Computed values

With r2SCAN molecular dynamics, we obtain for the recoil ejection of W from the surface of clean W(110) (kick along the outward normal to the W atom, which has 10 W-W bonds to the surface and is outermost, 0.85 nm² cell at 0 K, one trajectory after a recoil of 11.18 eV) a force pulling the W back (at 159.03 fs) of 1.24 eV/Å, a force pulling the W back (at 207.03 fs) of 0.56 eV/Å and a force pulling the W back (at 261.03 fs) of 0.24 eV/Å.